Simulation summary

NiPd2Si3 (Pnma) by r²SCAN → calculated density 7.14 g/cm^3, formation energy with respect to competing phases 30 meV per atom, cohesive energy Ec 4.96 eV atom⁻¹, Fermi-level density of states 0.24 per eV per atom
LiSc2Te4 (R-3m, #166) by r2SCAN+rVV10 → magnetization M 0.00 Bohr magnetons per atom
Li2MgZnP2 (I-42d, #122), (110) face by r²SCAN → surface energy per unit area 0.74 J m-2
Sr3SnH2 (Cmcm, #63) by r2SCAN+rVV10 → volume 26.7 A^3/atom
Na4Pt4Al5 (I4/mmm) by r²SCAN → magnetization M 0.00 Bohr magnetons per atom
Pa2N3F (P42/mcm), start: r²SCAN by G0W0@r2SCAN → smallest direct quasiparticle gap from G0W0 on top of r2SCAN 2.91 eV, lowest direct bandgap relative to the fundamental bandgap (one-shot GW from r2SCAN) 0.11 eV
CsSc2PaS4 (R-3m, #166) by PBEsol → calculated density 5.68 g/cm^3, formation energy with respect to competing phases 21 meV per atom, Fermi-level density of states 0.45 per eV per atom
BeCo35O36 (Pm) by r2SCAN+U → calculated density 5.20 g/cm^3, formation energy with respect to competing phases 7 meV per atom
K3TeF (Pm-3m) by r²SCAN → bulk elastic modulus 23 GPa
GeSi35C36 (P3m1, #156), V_Si^{0} center, Si-rich by r²SCAN → formation energy 7.54 eV
AgAu2Sc6Ga3O15 (Cm, #8) by an optimally tuned hybrid with spin-orbit coupling → calculated energy gap 3.74 eV
1T-NiTe2 (P-3m1, #164) by r2SCAN+rVV10 → calculated density 7.68 g/cm^3, formation energy with respect to competing phases -22 meV per atom, cohesive energy Ec 3.55 eV atom⁻¹, Fermi-level density of states 0.52 per eV per atom [measured: density = 7.35 g/cm³ (melonite, specific gravity of mineral)]